DFT results

C on Si's site near the interface of nitrided SiO2 on the polar faces of 4H-SiC, 0.9 Å into the amorphous SiO2 from interface 2, the C face, (000-1), of 4H-SiC against nitrided SiO2, at a site bonded to 1 C + 3 O by TASK (remark: one site in one model; one charge is only metastable; includes a wider rearrangement of the stack; not converged with the cell's size; its depth differs with its charge; the same calculation in HSE06 missed its lab check) -> ε(+2/+1) − E_VBM, 4H-SiC -0.74 eV